Ge6Si5C3 [Cm] by r²SCAN → lattice constant a 25.69 Å, lattice constant b 3.586 Å, lattice constant c 5.154 Å
orthorhombic FeSi2, Pb on the Fe site (site 1 of 2), 1 of 8 replaced by r²SCAN → lattice constant a 10.40 Å, lattice constant b 7.855 Å, lattice constant c 8.034 Å, mean distance from the doped site to its 8 nearest neighbours 2.765 Å, change in volume per atom 10.44 %
cubic ZnO2, P on the O site, 1 of 32 replaced by r²SCAN → lattice constant a 4.917 Å, mean distance from the doped site to its nearest neighbour 1.634 Å, change in volume per atom 2.766 %
wurtz-stannite Cu2CdSiS4, Ge on the Cd site, 1 of 4 replaced by r²SCAN → lattice constant a 7.759 Å, lattice constant b 6.371 Å, lattice constant c 6.202 Å, mean distance from the doped site to its 4 nearest neighbours 2.598 Å, change in volume per atom 0.240 %
Ga4NP3 [Cm] by r²SCAN → lattice constant a 12.24 Å, lattice constant b 3.695 Å, lattice constant c 12.73 Å
Ta4SiSe8 [F-43m] by r²SCAN → lattice constant a 10.40 Å, density 8.169 g/cm³, mean distance to the nearest neighbour 2.471 Å, shortest distance between two atoms 2.390 Å
Au3Ag2In4 [P3m1] by r²SCAN → lattice constant a 4.513 Å, lattice constant c 11.55 Å
TaV3Ga2C2 [P3m1], Fe on the vanadium site (site 1 of 3), doped with 8.33% iron by r²SCAN → lattice constant a 2.982 Å, lattice constant c 12.90 Å, mean distance from the doped site to its 3 nearest neighbours 2.043 Å, change in volume per atom -0.158 %